Computed values

Tb3Fe2Si3 in Cmcm by DFT-r2SCAN → bulk modulus 91 GPa
Ti2NbCr3Ge3 in Amm2 by DFT-r2SCAN → density 6.82 g/cm³, energy above competing phases 12 meV/atom, cohesive energy 4.61 eV/atom, states at Fermi level 0.33 per eV per atom
ZrNbAl in P2/m by DFT-r2SCAN → density 6.28 g/cm³, energy above competing phases 47 meV/atom, cohesive energy 5.58 eV/atom, states at Fermi level 0.93 per eV per atom
BeCN2 in Cc by DFT-HSE06 → computed least direct gap 5.14 eV
Ag2RhHfO5 in P21 by DFT-r2SCAN → volume 12.8 Å³ per atom
Co16Ni8Au3 in P-3m1 by DFT-r2SCAN → density 10.63 g/cm³, energy above competing phases 81 meV/atom, cohesive energy 4.50 eV/atom, states at Fermi level 0.89 per eV per atom
TlCuFe2Se2S2 in P2 by DFT-HSE06 → computed band gap 1.96 eV
MgPdBi2 in Cmce by r2SCAN+rVV10 → density 9.33 g/cm³, energy above competing phases 95 meV/atom, cohesive energy 3.11 eV/atom, states at Fermi level 0.47 per eV per atom
NiPd2 (01-11) surface in P-3m1 by r2SCAN+rVV10 → surface energy 1.91 J/m²
Ni2Pd6H in Fm-3m by DFT-r2SCAN → volume 12.9 Å³ per atom
PdHfO2 in R-3m by DFT-r2SCAN → density 9.27 g/cm³, energy above competing phases 574 meV/atom, cohesive energy 6.31 eV/atom
AgTiNS in Pmn21 by DFT-r2SCAN → energy of formation -1.05 eV per atom
SrTiNb2N5 in P21/m by DFT-r2SCAN → energy of formation -1.34 eV per atom
CsMnO2 in I41/amd by r2SCAN+U → largest atomic moment 3.35 μB, magnetisation 0.58 T, size of the spin polarisation at Fermi level 100 %, lead of parallel spins over the best other order 110 meV per magnetic atom
Hf(CO3)2 in P21/c by r2SCAN+rVV10 → energy of formation -2.19 eV per atom
Sc2SnTe5 in Cm by r2SCAN+rVV10 → density 5.72 g/cm³, energy above competing phases 42 meV/atom, cohesive energy 3.98 eV/atom, states at Fermi level 0.05 per eV per atom
FeReF7 in Pmmm by r2SCAN+U+rVV10 → volume 13.2 Å³ per atom
Be3Zr2O7 in P-421m by DFT-r2SCAN → bulk modulus 200 GPa
Cu2PdGeO5 in P21 by DFT-r2SCAN → net moment 0.00 μB per atom
In2WO3 in R-3 by DFT-r2SCAN → density 7.25 g/cm³, energy above competing phases 116 meV/atom, cohesive energy 5.00 eV/atom
Ba2AgSbO5 in Cmcm by DFT-r2SCAN → density 6.78 g/cm³, cohesive energy 4.71 eV/atom
Cu3NiO6 in P21/c by r2SCAN+U → volume 9.4 Å³ per atom
AlSbO3S in P-1 by r2SCAN+rVV10 → density 4.16 g/cm³, energy above competing phases 42 meV/atom, cohesive energy 5.03 eV/atom
RbCo3Ru4O12 (310) surface in Im-3 by DFT-r2SCAN → surface energy 1.38 J/m²